Relaxed structures from a DFT study of Ge on Al's site next to Mg on Al's site in Al2O3 (R-3c)

They can include metastable forms and reference structures, such as a clean host or a free molecule. Learned potentials proposed many of the starting structures, and made any amorphous part.

A periodic cell (Al74GeMgO114, charge +1, net moment 1 μB), relaxed in HSE06:
190
Lattice="4.7529 10.9763 -4.3267 7.1293 -9.6043 -4.3267 -11.8822 -1.372 -4.3267" pbc="T T T"
O -0.736 -1.493 -11.923
O 1.651 0.11 -11.9
O -0.911 1.366 -11.893
Al -0.001 -0.028 -11.095
Al -0.014 -2.761 -10.594
Al -2.386 1.38 -10.584
Al 2.383 1.38 -10.577
O 0.7 -1.276 -9.779
O -1.486 -0.013 -9.758
O 5.488 1.254 -9.76
O 0.917 4.133 -9.757
O -1.645 -5.37 -9.728
O -3.832 -4.121 -9.742
O 0.923 -4.11 -9.728
O -1.658 -2.859 -9.742
O 3.105 -2.864 -9.737
O -4.037 -1.266 -9.738
O 5.469 -1.261 -9.727
O 3.272 0.002 -9.708
O 0.733 1.249 -9.706
O -4.025 1.258 -9.731
O -1.646 2.854 -9.735
O 3.101 2.858 -9.729
O -3.832 4.112 -9.731
O -1.651 5.378 -9.738
Al -4.745 -5.493 -8.897
Al 0.002 -5.484 -8.886
Al -2.411 -1.394 -8.903
Al 2.358 -1.407 -8.949
Al 7.13 -1.373 -8.9
Al -4.757 2.742 -8.893
Al 4.764 2.734 -8.892
Al -0.004 2.785 -8.879
Al -2.373 6.856 -8.89
Al -0.132 0.007 -8.483
Al -4.753 -8.233 -8.404
Al -2.375 -4.12 -8.415
Al 2.383 -4.126 -8.42
Al -4.755 0.01 -8.414
Al 4.765 0.003 -8.407
Al 9.497 -0.005 -8.423
Al -2.392 4.12 -8.41
Al 2.369 4.13 -8.411
Al -4.75 8.228 -8.408
O 1.54 -0.144 -7.718
O -0.923 -9.608 -7.567
O -3.106 -8.349 -7.564
O -5.48 -6.747 -7.577
O -0.728 -6.744 -7.568
O -3.294 -5.487 -7.581
O 1.457 -5.476 -7.564
O -5.475 -4.228 -7.571
O -0.725 -4.219 -7.569
O 4.022 -4.221 -7.569
O -3.109 -2.635 -7.575
O 1.649 -2.593 -7.563
O 6.403 -2.635 -7.577
O -5.682 -1.367 -7.567
O -0.938 -1.373 -7.587
O 8.587 -1.379 -7.579
O -3.11 -0.112 -7.575
O 6.414 -0.121 -7.575
O -5.489 1.485 -7.568
O -0.746 1.483 -7.57
O 4.137 1.498 -7.6
O 8.779 1.483 -7.578
O -3.308 2.745 -7.569
O 1.375 2.837 -7.6
O 6.24 2.762 -7.565
O -5.484 4.005 -7.568
O -0.768 4.027 -7.563
O 4.016 4.001 -7.557
O 8.788 4.005 -7.572
O -7.86 5.597 -7.574
O -3.111 5.608 -7.573
O 1.645 5.619 -7.575
O -5.677 6.856 -7.58
O -0.923 6.867 -7.57
O -3.107 8.127 -7.563
O 3.805 -1.358 -7.542
Mg 2.393 1.417 -6.797
Al -7.121 -6.862 -6.725
Al -2.379 -6.855 -6.725
Al 2.374 -6.861 -6.726
Al 4.775 -2.757 -6.732
Al -4.752 -2.746 -6.728
Al -0.012 -2.732 -6.734
Al 9.502 -2.745 -6.732
Al -7.123 1.394 -6.712
Al -2.387 1.379 -6.727
Al 7.131 1.371 -6.737
Al -4.756 5.486 -6.738
Al -0.003 5.493 -6.734
Al 4.751 5.483 -6.728
Al -2.362 9.607 -6.731
Al 2.382 -9.604 -6.256
Al -4.754 -5.481 -6.255
Al -2.39 -1.366 -6.255
Al 7.135 -1.377 -6.261
Al 4.766 2.734 -6.259
Al 0.002 2.76 -6.258
Al -2.372 6.859 -6.253
Al 2.372 6.866 -6.258
Al 0 -5.483 -6.243
Al 4.75 -5.491 -6.246
Al -7.122 -1.387 -6.228
Al 2.451 -1.439 -6.176
Al -4.753 2.748 -6.248
Al -9.494 2.757 -6.226
Al 7.133 6.852 -6.241
O 0.755 -1.433 -5.463
O 3.106 -8.12 -5.414
O 0.921 -6.856 -5.405
O 5.675 -6.864 -5.404
O -1.646 -5.591 -5.407
O 3.106 -5.603 -5.403
O 7.863 -5.609 -5.413
O -8.778 -4.006 -5.405
O -4.022 -3.998 -5.413
O 0.736 -3.983 -5.409
O 5.49 -4.014 -5.409
O 3.322 -2.783 -5.385
O -6.206 -2.749 -5.403
O -1.442 -2.727 -5.409
O -8.776 -1.484 -5.41
O -4.031 -1.481 -5.415
O 5.487 -1.5 -5.411
O -6.41 0.113 -5.413
O -1.662 0.11 -5.411
O 3.122 0.071 -5.357
O -8.587 1.372 -5.404
O -3.836 1.375 -5.408
O 0.888 1.375 -5.352
O 5.677 1.366 -5.399
O -6.401 2.636 -5.4
O -1.649 2.631 -5.405
O -4.025 4.23 -5.406
O 0.729 4.235 -5.399
O 5.478 4.229 -5.404
O -1.458 5.492 -5.403
O 3.3 5.503 -5.406
O 0.727 6.751 -5.411
O 5.483 6.75 -5.412
O 3.106 8.347 -5.424
O 0.922 9.601 -5.416
O 3.129 2.665 -5.333
Al 4.747 -8.236 -4.568
Al -2.377 -4.11 -4.571
Al -9.505 -0.002 -4.562
Al -4.755 0.002 -4.57
Al -0.04 -0.004 -4.568
Al 4.796 -0.028 -4.561
Al -2.374 4.115 -4.569
Al 2.381 4.164 -4.561
Al 4.751 8.231 -4.58
Al 2.378 -4.137 -4.548
Al 2.384 -6.861 -4.084
Al 0 -2.761 -4.078
Al 4.764 -2.764 -4.073
Al -4.75 -2.743 -4.088
Al -7.13 1.375 -4.074
Al -2.385 1.38 -4.083
Ge 2.376 1.377 -4.125
Al -0.006 5.486 -4.091
Al 4.758 5.489 -4.084
O -3.098 -2.847 -3.256
O 1.653 -2.845 -3.255
O -5.477 -1.261 -3.254
O -0.707 -1.257 -3.256
O 1.476 0.005 -3.252
O 1.649 -5.373 -3.244
O -0.918 -4.118 -3.248
O 3.832 -4.123 -3.234
O 4.039 -1.268 -3.232
O -3.296 0.001 -3.249
O -5.479 1.263 -3.249
O -0.735 1.251 -3.23
O 4.011 1.269 -3.247
O 1.642 2.839 -3.243
O -3.107 2.861 -3.242
O -0.922 4.113 -3.242
O 3.826 4.13 -3.222
O 1.644 5.365 -3.239
Al -2.377 -1.371 -2.411
Al 2.394 -1.389 -2.387
Al -0.023 2.741 -2.386
Al -0.013 0.004 -1.906
O 0.925 -1.367 -1.093
O -1.653 -0.113 -1.084
O 0.73 1.479 -1.082

A periodic cell (Al74GeMgO114, charge +1, net moment 1 μB), relaxed in HSE06:
190
Lattice="4.7529 10.9763 -4.3267 7.1293 -9.6043 -4.3267 -11.8822 -1.372 -4.3267" pbc="T T T"
O -0.728 -1.489 -11.911
O 1.654 0.112 -11.899
O -0.914 1.369 -11.892
Al 0.004 -0.013 -11.078
Al -0.01 -2.756 -10.59
Al -2.378 1.372 -10.576
Al 2.378 1.388 -10.58
O 0.726 -1.284 -9.767
O 5.498 1.259 -9.758
O 0.917 4.126 -9.756
O -1.645 -5.369 -9.726
O -3.832 -4.121 -9.739
O 0.931 -4.109 -9.724
O -1.653 -2.859 -9.736
O 3.105 -2.862 -9.732
O -4.034 -1.266 -9.733
O 5.478 -1.261 -9.729
O -1.468 -0.018 -9.743
O 3.3 0.02 -9.732
O 0.737 1.236 -9.71
O -4.023 1.257 -9.728
O -1.644 2.849 -9.731
O 3.104 2.86 -9.732
O -3.832 4.111 -9.731
O -1.651 5.375 -9.737
Al 2.41 -1.363 -8.982
Al -4.752 -5.491 -8.896
Al -0.002 -5.481 -8.884
Al -2.404 -1.39 -8.896
Al 7.136 -1.375 -8.897
Al -4.755 2.74 -8.897
Al 4.766 2.733 -8.892
Al 0.004 2.76 -8.889
Al -2.373 6.853 -8.891
Al 2.403 -4.154 -8.464
Al -0.08 -0.026 -8.459
Al -4.753 -8.232 -8.403
Al -2.382 -4.117 -8.412
Al -4.754 0.008 -8.412
Al 4.784 0.004 -8.408
Al 9.503 -0.002 -8.413
Al -2.383 4.113 -8.411
Al 2.37 4.121 -8.411
Al -4.748 8.232 -8.408
O -0.921 -9.6 -7.573
O -3.104 -8.345 -7.567
O -5.482 -6.747 -7.577
O -0.725 -6.739 -7.567
O -3.298 -5.488 -7.579
O 1.461 -5.463 -7.568
O -5.481 -4.229 -7.571
O -0.732 -4.219 -7.562
O 4.013 -4.216 -7.574
O -3.118 -2.636 -7.572
O 6.403 -2.635 -7.573
O -5.683 -1.366 -7.564
O -0.952 -1.383 -7.572
O 3.817 -1.367 -7.562
O 8.59 -1.379 -7.574
O 1.56 -0.341 -7.627
O -3.113 -0.111 -7.57
O 6.421 -0.12 -7.571
O -5.489 1.486 -7.567
O -0.723 1.46 -7.563
O 4.136 1.491 -7.603
O 8.782 1.483 -7.568
O -3.302 2.74 -7.57
O 1.383 2.816 -7.605
O 6.239 2.762 -7.564
O -5.482 4.003 -7.57
O -0.76 4.015 -7.563
O 4.017 3.999 -7.558
O 8.787 4.005 -7.569
O -7.855 5.597 -7.568
O -3.107 5.605 -7.572
O 1.647 5.611 -7.572
O -5.672 6.857 -7.578
O -0.922 6.862 -7.568
O -3.105 8.125 -7.56
O 1.609 -2.59 -7.51
Mg 2.388 1.374 -6.82
Al -4.754 5.485 -6.757
Al -7.124 -6.863 -6.726
Al -2.38 -6.853 -6.725
Al 2.376 -6.857 -6.722
Al -4.759 -2.75 -6.725
Al -0.068 -2.735 -6.686
Al 4.762 -2.745 -6.734
Al 9.505 -2.744 -6.729
Al -7.125 1.395 -6.712
Al -2.377 1.373 -6.727
Al 7.133 1.374 -6.732
Al 0 5.484 -6.734
Al 4.752 5.481 -6.728
Al -2.363 9.615 -6.733
Al 2.386 -9.601 -6.253
Al -4.755 -5.486 -6.253
Al -2.406 -1.365 -6.251
Al 7.135 -1.377 -6.257
Al -4.75 2.741 -6.252
Al 0.011 2.75 -6.261
Al 4.759 2.731 -6.259
Al -2.363 6.859 -6.255
Al 2.374 6.865 -6.252
Al -0.004 -5.487 -6.241
Al 4.747 -5.487 -6.245
Al -7.123 -1.385 -6.226
Al 2.403 -1.395 -6.174
Al -9.496 2.759 -6.227
Al 7.132 6.853 -6.241
O 3.109 -8.116 -5.411
O 0.922 -6.855 -5.408
O 5.673 -6.861 -5.404
O -1.649 -5.593 -5.404
O 3.104 -5.598 -5.405
O 7.86 -5.606 -5.414
O -8.776 -4.006 -5.401
O -4.028 -4.002 -5.408
O 0.728 -3.991 -5.408
O 5.48 -4.008 -5.41
O 3.302 -2.761 -5.394
O -6.209 -2.75 -5.401
O -1.468 -2.732 -5.396
O -8.775 -1.482 -5.407
O -4.039 -1.482 -5.41
O 0.723 -1.475 -5.387
O 5.485 -1.496 -5.41
O -6.41 0.116 -5.413
O -1.667 0.105 -5.403
O -8.587 1.377 -5.406
O -3.835 1.374 -5.406
O 0.889 1.355 -5.358
O 5.676 1.367 -5.398
O -6.399 2.641 -5.4
O -1.643 2.625 -5.406
O -4.015 4.226 -5.416
O 0.73 4.229 -5.4
O 5.478 4.226 -5.405
O -1.456 5.489 -5.403
O 3.3 5.502 -5.404
O 0.729 6.746 -5.407
O 5.483 6.748 -5.407
O 3.106 8.345 -5.413
O 0.924 9.603 -5.41
O 3.125 0.076 -5.348
O 3.122 2.661 -5.339
Al 4.749 -8.232 -4.561
Al -2.384 -4.116 -4.561
Al 2.376 -4.128 -4.551
Al -9.503 0.002 -4.562
Al -4.758 0.003 -4.566
Al -0.048 -0.012 -4.553
Al 4.796 -0.026 -4.557
Al -2.362 4.107 -4.571
Al 2.381 4.16 -4.563
Al 4.752 8.232 -4.575
Al 2.384 -6.859 -4.081
Al 4.758 -2.759 -4.077
Al -4.752 -2.744 -4.084
Al 0.003 -2.746 -4.06
Al -7.128 1.379 -4.076
Al -2.388 1.376 -4.082
Ge 2.375 1.377 -4.127
Al -0.004 5.489 -4.088
Al 4.757 5.488 -4.086
O -5.478 -1.258 -3.253
O 1.647 -5.373 -3.244
O -0.918 -4.116 -3.243
O 3.831 -4.121 -3.238
O -3.103 -2.85 -3.245
O 1.654 -2.852 -3.238
O -0.719 -1.255 -3.231
O 4.038 -1.266 -3.229
O -3.298 0.001 -3.243
O 1.475 0.006 -3.244
O -5.478 1.269 -3.249
O -0.738 1.252 -3.227
O 4.011 1.271 -3.245
O 1.639 2.838 -3.246
O -3.107 2.865 -3.245
O -0.925 4.115 -3.242
O 3.826 4.129 -3.224
O 1.646 5.365 -3.238
Al -2.382 -1.372 -2.399
Al 2.394 -1.388 -2.383
Al -0.025 2.741 -2.384
Al -0.016 0.004 -1.896
O 0.926 -1.367 -1.086
O -1.654 -0.111 -1.073
O 0.729 1.482 -1.079

A periodic cell (Al74GeMgO114), relaxed in HSE06:
190
Lattice="4.7529 10.9763 -4.3267 7.1293 -9.6043 -4.3267 -11.8822 -1.372 -4.3267" pbc="T T T"
O -0.73 -1.485 -11.909
O 1.649 0.112 -11.9
O -0.918 1.37 -11.897
Al 0.001 -0.006 -11.054
Al -0.004 -2.751 -10.584
Al -2.373 1.374 -10.572
Al 2.376 1.372 -10.567
O 0.717 -1.275 -9.762
O 5.498 1.259 -9.762
O 0.913 4.132 -9.762
O -1.647 -5.373 -9.731
O -3.831 -4.12 -9.742
O 0.919 -4.123 -9.741
O -1.652 -2.859 -9.738
O 3.101 -2.856 -9.734
O -4.025 -1.263 -9.735
O 5.483 -1.261 -9.735
O -1.458 -0.002 -9.734
O 3.299 0.001 -9.731
O -4.021 1.26 -9.729
O 0.727 1.259 -9.731
O -1.649 2.858 -9.734
O 3.102 2.857 -9.731
O -3.834 4.115 -9.734
O -1.654 5.381 -9.741
Al -4.752 -5.489 -8.898
Al 0.002 -5.486 -8.888
Al -2.379 -1.375 -8.896
Al 2.357 -1.379 -8.893
Al 7.132 -1.372 -8.896
Al -4.756 2.743 -8.896
Al 4.767 2.731 -8.893
Al 0.003 2.763 -8.893
Al -2.377 6.857 -8.888
Al -4.754 -8.233 -8.404
Al -2.377 -4.116 -8.414
Al 2.378 -4.127 -8.412
Al -4.749 0.006 -8.415
Al -0.007 -0.013 -8.413
Al 4.766 0.001 -8.413
Al 9.505 -0.001 -8.414
Al -2.388 4.119 -8.412
Al 2.368 4.128 -8.413
Al -4.753 8.232 -8.404
O -0.922 -9.604 -7.574
O -3.105 -8.345 -7.574
O -0.732 -6.751 -7.57
O -5.483 -6.746 -7.58
O -3.298 -5.486 -7.582
O 1.453 -5.498 -7.572
O -5.481 -4.226 -7.574
O -0.731 -4.232 -7.57
O 4.029 -4.231 -7.571
O 1.649 -2.678 -7.565
O -3.113 -2.635 -7.576
O 6.402 -2.635 -7.571
O -5.682 -1.365 -7.567
O -0.937 -1.385 -7.575
O 3.835 -1.366 -7.561
O 8.591 -1.378 -7.576
O 1.601 -0.229 -7.604
O -3.107 -0.112 -7.571
O 6.42 -0.118 -7.575
O -5.487 1.484 -7.57
O -0.725 1.477 -7.561
O 4.15 1.502 -7.605
O 8.783 1.484 -7.571
O -3.303 2.742 -7.571
O 1.377 2.843 -7.605
O 6.246 2.768 -7.565
O -5.48 4.004 -7.571
O -0.768 4.026 -7.564
O 4.018 4.005 -7.561
O 8.786 4.008 -7.572
O -7.859 5.599 -7.574
O -3.112 5.606 -7.572
O 1.644 5.619 -7.575
O -5.676 6.857 -7.58
O -0.924 6.865 -7.57
O -3.105 8.125 -7.57
Mg 2.376 1.372 -6.862
Al -7.127 -6.859 -6.728
Al -2.383 -6.858 -6.727
Al 2.375 -6.864 -6.728
Al -4.754 -2.746 -6.73
Al 0 -2.749 -6.735
Al 4.749 -2.742 -6.731
Al 9.507 -2.743 -6.73
Al -7.124 1.393 -6.716
Al -2.374 1.374 -6.731
Al 7.133 1.376 -6.735
Al -4.756 5.491 -6.728
Al -0.006 5.49 -6.735
Al 4.752 5.485 -6.731
Al -2.372 9.609 -6.727
Al 2.383 -9.604 -6.257
Al -4.757 -5.482 -6.257
Al 4.749 -5.486 -6.251
Al -2.382 -1.377 -6.257
Al 2.361 -1.369 -6.264
Al 7.136 -1.374 -6.257
Al -4.749 2.746 -6.251
Al 4.756 2.73 -6.264
Al 0.01 2.755 -6.264
Al 2.374 6.867 -6.257
Al 7.128 6.856 -6.251
Al -0.001 -5.493 -6.246
Al -7.126 -1.386 -6.231
Al -9.496 2.755 -6.231
Al -2.381 6.863 -6.246
O 3.11 -8.119 -5.414
O 0.923 -6.862 -5.407
O 5.673 -6.859 -5.406
O -1.65 -5.597 -5.408
O 3.104 -5.598 -5.408
O 7.86 -5.605 -5.416
O -8.779 -4.005 -5.406
O -4.027 -4 -5.412
O 0.724 -4.009 -5.403
O 5.48 -4.007 -5.409
O -6.207 -2.748 -5.404
O -1.459 -2.744 -5.408
O 3.297 -2.741 -5.406
O -8.778 -1.482 -5.409
O -4.03 -1.483 -5.415
O 0.72 -1.487 -5.4
O 5.492 -1.493 -5.407
O -6.409 0.111 -5.416
O -1.663 0.106 -5.407
O -8.588 1.372 -5.409
O -3.835 1.373 -5.409
O 5.68 1.368 -5.4
O -6.401 2.632 -5.405
O -1.647 2.63 -5.406
O -4.024 4.227 -5.408
O 0.727 4.236 -5.4
O 5.477 4.227 -5.406
O -1.458 5.493 -5.403
O 3.299 5.503 -5.407
O 0.729 6.751 -5.408
O 5.482 6.75 -5.409
O 3.106 8.347 -5.415
O 0.925 9.603 -5.412
O 3.124 0.079 -5.347
O 0.881 1.37 -5.347
O 3.121 2.667 -5.347
Al 4.75 -8.231 -4.561
Al -2.379 -4.113 -4.57
Al 2.376 -4.113 -4.569
Al -9.506 0 -4.558
Al -4.755 -0.001 -4.571
Al -0.04 -0.018 -4.566
Al 4.788 -0.025 -4.566
Al -2.374 4.115 -4.569
Al 2.38 4.16 -4.566
Al 4.752 8.234 -4.571
Al 2.384 -6.852 -4.085
Al 0.002 -2.751 -4.089
Al 4.751 -2.752 -4.086
Al -4.753 -2.744 -4.087
Al -7.13 1.373 -4.078
Al -2.383 1.377 -4.086
Ge 2.376 1.372 -4.15
Al -0.008 5.489 -4.089
Al 4.76 5.491 -4.086
O -5.479 -1.261 -3.256
O -5.478 1.261 -3.253
O 1.649 -5.371 -3.245
O -0.92 -4.114 -3.245
O 3.83 -4.117 -3.244
O 1.651 -2.851 -3.243
O -3.103 -2.847 -3.249
O -0.719 -1.257 -3.24
O 4.039 -1.264 -3.227
O -3.296 -0.001 -3.247
O 1.472 0.005 -3.248
O -0.739 1.25 -3.227
O 4.011 1.273 -3.248
O 1.644 2.838 -3.248
O -3.105 2.857 -3.244
O -0.919 4.111 -3.243
O 3.828 4.13 -3.227
O 1.646 5.367 -3.24
Al -2.378 -1.371 -2.403
Al 2.391 -1.387 -2.389
Al -0.021 2.739 -2.389
Al -0.015 0.003 -1.905
O 0.923 -1.366 -1.089
O -1.654 -0.111 -1.077
O 0.728 1.482 -1.083

A periodic cell (Al74GeMgO114, charge -2), relaxed in HSE06:
190
Lattice="4.7529 10.9763 -4.3267 7.1293 -9.6043 -4.3267 -11.8822 -1.372 -4.3267" pbc="T T T"
O -0.746 -1.502 -11.896
O 1.541 0.063 -11.91
O -0.928 1.38 -11.888
Al -0.039 -0.017 -11.051
Al -0.008 -2.747 -10.575
Al 2.346 1.328 -10.571
Al -2.388 1.378 -10.57
O -1.668 -5.338 -9.773
O 0.934 -4.098 -9.755
O -1.672 -2.827 -9.769
O 5.487 1.245 -9.763
O 3.105 2.846 -9.763
O -3.848 -4.104 -9.737
O 3.109 -2.86 -9.732
O -4.029 -1.257 -9.741
O 0.712 -1.269 -9.72
O 5.48 -1.276 -9.734
O -1.465 0.006 -9.731
O 3.282 -0.03 -9.683
O -4.027 1.261 -9.732
O 0.712 1.251 -9.723
O -1.657 2.854 -9.728
O -3.833 4.115 -9.742
O 0.868 4.102 -9.739
O -1.66 5.377 -9.731
Al -4.754 -5.477 -8.888
Al -0.011 -5.448 -8.874
Al -2.383 -1.369 -8.89
Al 2.367 -1.39 -8.877
Al 7.128 -1.371 -8.892
Al -4.758 2.744 -8.893
Al -0.011 2.739 -8.889
Al 4.763 2.734 -8.92
Al -2.384 6.86 -8.888
Al -4.745 -8.225 -8.41
Al -2.368 -4.106 -8.415
Al 2.381 -4.131 -8.419
Al -4.764 0.007 -8.404
Al -0.001 0 -8.406
Al 4.741 -0.005 -8.415
Al 9.502 -0.006 -8.413
Al -2.381 4.113 -8.413
Al 2.368 4.132 -8.413
Al -4.765 8.238 -8.403
Ge -0.033 -8.163 -8.118
O -0.724 -4.094 -7.656
O -3.118 -8.346 -7.565
O -5.496 -6.746 -7.573
O -0.946 -6.512 -7.631
O 1.5 -5.511 -7.634
O -3.356 -5.449 -7.566
O -5.506 -4.218 -7.566
O 4.038 -4.221 -7.574
O -3.111 -2.623 -7.577
O 1.668 -2.625 -7.571
O 6.399 -2.631 -7.573
O -5.666 -1.401 -7.613
O 3.838 -1.374 -7.557
O 8.576 -1.376 -7.579
O -0.926 -1.349 -7.564
O -3.109 -0.107 -7.574
O 1.645 -0.108 -7.564
O 6.398 -0.112 -7.578
O -5.478 1.498 -7.587
O -0.728 1.489 -7.571
O 4.026 1.483 -7.579
O 8.789 1.47 -7.551
O -3.291 2.745 -7.579
O 1.456 2.747 -7.577
O 6.214 2.724 -7.555
O -5.463 4.024 -7.61
O -0.734 4.005 -7.566
O 4.031 4.001 -7.584
O 8.78 4.006 -7.554
O -7.857 5.596 -7.584
O -3.102 5.589 -7.571
O -5.678 6.858 -7.576
O -0.922 6.859 -7.568
O -3.11 8.08 -7.562
O -1.112 -9.87 -7.532
O 1.628 5.594 -7.534
Al -7.137 -6.861 -6.729
Al -2.433 -6.815 -6.705
Al 2.416 -6.826 -6.723
Al -4.754 -2.739 -6.732
Al 0.01 -2.739 -6.73
Al 4.754 -2.742 -6.727
Al 9.504 -2.74 -6.732
Al -2.377 1.375 -6.723
Al 2.378 1.375 -6.731
Al 7.133 1.365 -6.723
Al -4.757 5.487 -6.734
Al -0.009 5.487 -6.722
Al 4.757 5.485 -6.74
Al -2.375 9.566 -6.721
Al -7.123 1.37 -6.645
Al 2.449 -9.591 -6.251
Al 4.775 -5.484 -6.25
Al -7.126 -1.374 -6.264
Al 4.759 2.743 -6.262
Al -9.502 2.752 -6.255
Al -4.755 2.755 -6.256
Al 2.372 6.842 -6.251
Al 7.127 6.862 -6.254
Al -4.776 -5.475 -6.247
Mg -0.021 -5.46 -6.188
Al -2.37 -1.37 -6.246
Al 2.378 -1.37 -6.243
Al 7.126 -1.37 -6.25
Al 0.004 2.747 -6.248
Al -2.382 6.845 -6.25
O -6.315 0.053 -5.53
O -8.661 1.333 -5.489
O -6.405 2.733 -5.505
O 1.002 -6.958 -5.406
O 5.691 -6.856 -5.4
O 3.126 -5.592 -5.41
O 7.857 -5.589 -5.407
O -8.778 -4.015 -5.401
O -4.049 -3.996 -5.4
O 5.485 -3.999 -5.407
O 0.775 -3.89 -5.375
O -6.218 -2.749 -5.409
O -1.46 -2.736 -5.4
O 3.31 -2.737 -5.402
O -8.789 -1.506 -5.42
O -4.017 -1.49 -5.413
O 5.479 -1.481 -5.416
O 0.733 -1.439 -5.414
O -1.633 0.118 -5.418
O 3.109 0.115 -5.413
O -3.804 1.378 -5.427
O 0.928 1.381 -5.412
O 5.673 1.371 -5.413
O -1.633 2.635 -5.406
O 3.107 2.633 -5.422
O -3.997 4.233 -5.431
O 0.728 4.229 -5.409
O 5.481 4.227 -5.421
O -1.451 5.486 -5.406
O 3.298 5.481 -5.413
O 5.479 6.744 -5.418
O 0.723 6.751 -5.4
O 3.107 8.327 -5.412
O 0.935 9.593 -5.402
O 3.182 -8.141 -5.349
O -1.784 -5.606 -5.344
Al -2.393 -4.109 -4.56
Al 2.379 -4.113 -4.569
Al -9.512 -0.013 -4.574
Al -4.756 0.013 -4.582
Al 0.007 0.011 -4.566
Al 4.755 0.005 -4.567
Al -2.366 4.109 -4.563
Al 2.38 4.111 -4.565
Al 4.755 8.222 -4.567
Al 4.789 -8.239 -4.548
Al 2.384 -6.894 -4.098
Al -4.758 -2.734 -4.09
Al 0.025 -2.744 -4.095
Al 4.747 -2.738 -4.088
Al -2.38 1.356 -4.072
Al 2.389 1.379 -4.081
Al 0.006 5.492 -4.085
Al 4.752 5.475 -4.084
O 1.653 -5.384 -3.257
O -5.482 -1.258 -3.251
O -3.188 -0.082 -3.262
O 4.032 1.256 -3.26
O 1.63 2.862 -3.274
O 3.823 4.109 -3.26
O 1.646 5.384 -3.254
O -0.92 -4.118 -3.244
O 3.834 -4.116 -3.246
O -3.107 -2.873 -3.239
O 1.665 -2.849 -3.222
O -0.694 -1.272 -3.24
O 4.022 -1.262 -3.248
O 1.465 0.008 -3.242
O -5.103 1.245 -3.211
O -0.718 1.258 -3.243
O -3.043 2.878 -3.235
O -0.899 4.129 -3.239
Al -2.336 -1.407 -2.405
Al 2.38 -1.371 -2.394
Al 0.009 2.744 -2.402
Al 0.009 -0.005 -1.922
O 0.918 -1.385 -1.087
O -1.623 -0.128 -1.061
O 0.718 1.481 -1.083
